Q: What does PET-MAD-S 1.6 (machine-learned potential) give for ordered Ba2MgInSi1.5Ge0.5 (Fmm2, no. 42)?
A: The shear modulus (Hill average) is 29.41 GPa, the Young's modulus (Hill average) is 70.76 GPa, the highest zone-centre vibration of the computed cell is 353.7 cm⁻¹ and the energy of mixing from Ba2MgInGe2 and Ba2MgInSi2 in the Pmm2 structure is 1.054 meV/atom.